Compound, Symmetry, System, Theory, Remark, Result
CdIn2O4, I41/amd, "vanadium substitutional on indium, on 1 of 8 sublattice sites", PBEsol+SOC, "doubtful: the moment doesn't fit the electron count, so bands are partly filled on this k-mesh", total spin moment m_s of the cell 1.864 Bohr magnetons; maximum local spin moment 1.667 Bohr magnetons; maximum absolute m_orb over all atomic sites 0.040 Bohr magnetons
cubic BaSnO3, -, "Y(Sn), on 1 of 8 sublattice sites", DFT (PBEsol), doubtful, total spin moment m_s of the cell 0.268 Bohr magnetons; maximum local spin moment 0.022 Bohr magnetons
KLiZnO2, C2/m, "Bi(Zn), on 1 of 6 sublattice sites", optB88-vdW, -, total spin moment m_s of the cell 0.999 Bohr magnetons; maximum local spin moment 0.318 Bohr magnetons
K2H6CoP2O8, C2/m, "N(O) (2-fold site), on 1 of 16 sublattice sites", GAM, "doubtful: the moment doesn't fit the electron count, so bands are partly filled on this k-mesh", total spin moment m_s of the cell 6.519 Bohr magnetons; maximum local spin moment 2.727 Bohr magnetons
ordered Sn0.25Si0.25Ge0.5, Pmm2, "V(Ge)^0 (site 3 of 6), supercell of 32 atoms", r2SCAN meta-GGA, doubtful, total spin moment m_s of the cell 0.000 Bohr magnetons
HZn2BO4, P21, "neutral B vacancy, 32-atom cell", DFT (PBEsol), -, total spin moment m_s of the cell 1 Bohr magnetons; maximum local spin moment 0.527 Bohr magnetons
YFe2O4, P2/m, "Co substituting for Fe, 1 in 8", r2SCAN meta-GGA, -, total spin moment m_s of the cell 1.008 Bohr magnetons; maximum local spin moment 3.841 Bohr magnetons
MgCrO4, C2/m, "neutral Mg vacancy (site 2 of 2), 24-atom cell", SCAN, -, total spin moment m_s of the cell 2 Bohr magnetons; maximum local spin moment 0.645 Bohr magnetons
layered LiNbO2, -, "As(Li), on 1 of 8 sublattice sites", DFT-LDA, -, total spin moment m_s of the cell 2 Bohr magnetons; maximum local spin moment 0.581 Bohr magnetons
wurtzite MgTe, -, "Br(Te), on 1 of 18 sublattice sites", DFT (PBEsol), doubtful, total spin moment m_s of the cell 0.468 Bohr magnetons; maximum local spin moment 0.010 Bohr magnetons
AgGaP2Se6, P-31c, "Cd(Ga), on 1 of 4 sublattice sites", r²SCAN+rVV10, -, total spin moment m_s of the cell 1 Bohr magnetons; maximum local spin moment 0.141 Bohr magnetons
AuInTe2, -, "Te(In)^0 in a sheet, supercell of 32 atoms", r2SCAN meta-GGA, -, total spin moment m_s of the cell 1 Bohr magnetons; maximum local spin moment 0.358 Bohr magnetons
TiMnIrSn, F-43m, "Sn(Mn)^0, supercell of 32 atoms", DFT (PBEsol), "doubtful: the moment doesn't fit the electron count, so bands are partly filled on this k-mesh", total spin moment m_s of the cell 0.778 Bohr magnetons; maximum local spin moment 0.157 Bohr magnetons
BaTiO3, Pm, "V(Ba)^0, supercell of 30 atoms", DFT-LDA, "doubtful: the moment doesn't fit the electron count, so bands are partly filled on this k-mesh", total spin moment m_s of the cell 1.031 Bohr magnetons; maximum local spin moment 0.092 Bohr magnetons
Hg3ZrSe2Cl6, P21/c, "Ga(Hg) (site 1 of 2), on 1 of 6 sublattice sites", r²SCAN+D3(BJ), -, total spin moment m_s of the cell 1 Bohr magnetons; maximum local spin moment 0.260 Bohr magnetons
VB2F8, C2/m, "Li(i)^0, supercell of 33 atoms", rVV10, -, total spin moment m_s of the cell 10 Bohr magnetons; maximum local spin moment 2.653 Bohr magnetons
MgCd2Te3, Cm, "V(Cd)^0 (site 1 of 4), supercell of 36 atoms", r2SCAN meta-GGA, "doubtful: the moment doesn't fit the electron count, so bands are partly filled on this k-mesh", total spin moment m_s of the cell 0.999 Bohr magnetons; maximum local spin moment 0.166 Bohr magnetons
CaInVF6, P312, "neutral O interstitial, 27-atom cell", PBEsol+U, -, total spin moment m_s of the cell 4 Bohr magnetons; maximum local spin moment 1.508 Bohr magnetons
La2S2Po, P-3m1, "Sb(Po), on 1 of 6 sublattice sites", PBEsol+D3(BJ), doubtful, total spin moment m_s of the cell 0.413 Bohr magnetons; maximum local spin moment 0.244 Bohr magnetons
Rb3PoH, R-3m, "neutral Rb interstitial, 35-atom cell", r²SCAN+D3(BJ)-ATM, "doubtful: the moment doesn't fit the electron count, so bands are partly filled on this k-mesh", total spin moment m_s of the cell 0.750 Bohr magnetons; maximum local spin moment 0.101 Bohr magnetons
cubic perovskite CsMnCl3, -, "V(Cs)^0, supercell of 40 atoms", DFT (PBEsol), doubtful, total spin moment m_s of the cell 0.000 Bohr magnetons; maximum local spin moment 4.236 Bohr magnetons
SnS2, C2/m, "P(S), on 1 of 24 sublattice sites", r²SCAN+D3(BJ), -, total spin moment m_s of the cell 1 Bohr magnetons; maximum local spin moment 0.551 Bohr magnetons
wurtzite CdTe, P63mc, "Co substituting for Cd, 1 in 18", PBEsol+SOC, -, total spin moment m_s of the cell 2.969 Bohr magnetons; maximum local spin moment 2.121 Bohr magnetons; maximum absolute m_orb over all atomic sites 0.200 Bohr magnetons
trirutile Ta2VO6, -, "Nb(Ta), on 1 of 8 sublattice sites", r2SCAN meta-GGA, not the ground state, total spin moment m_s of the cell 12 Bohr magnetons; maximum local spin moment 2.201 Bohr magnetons